Co atom added to borophosphosilicate glass (3 B : 2 P : 14 Si), defect charge +1, EF at mid-gap, mean over cells (lowest-energy site in each) | DFT (r2SCAN) (remark: not checked against measurements; the glass is a bond-switching model) | E_sol (ref. bulk Co): 1.71 eV | solution energy referenced to the isolated Co atom: -2.92 eV
ZrO₂ with the monoclinic P21/c structure, Sc acceptors on 12.5% of the cation sublattice, O-site vacancies (3.12%) providing charge compensation, film constrained in plane to the (001) net of the polar phase, biaxially strained by 0%, own lowest-energy orientation, alloy modeled by one Zr₂₈Sc₄O₆₂ SQS | r²SCAN+rVV10 | density (ρ): 5.573 g/cm^3 | effective frequency of the polar phonons: 354 cm-1
antiparallel bilayer of H-WTe2 on HfS2 with its upper layer shifted 1/6 of the cell's long diagonal from AbC CbC stacking, sites lettered from the bottom, anions in capitals, strained to a common lattice, AbC AcA is at 1/3 | r²SCAN+rVV10 (remark: not checked against measurements; rough, as the gap is nearly or fully closed) | energy relative to AbC AcA stacking: 50.62 meV per unit cell | distance from the top atomic plane of the lower layer to the bottom atomic plane of the upper layer: 3.613 angstrom | potential step (top vacuum minus bottom vacuum): 288.8 mV
Nb (niobium) (space group Im-3m), H-N interstitial pair, 3.74 Å pair in a 108-site cell, first shells of 4 Nb for H and 6 Nb for N, 1 host atom common to both | PBEsol on rescaled r²SCAN geometries (remark: not checked against measurements; the interaction reaches far, so further shells and periodic images may matter) | binding energy of the complex (positive if association is favoured): 0.043 eV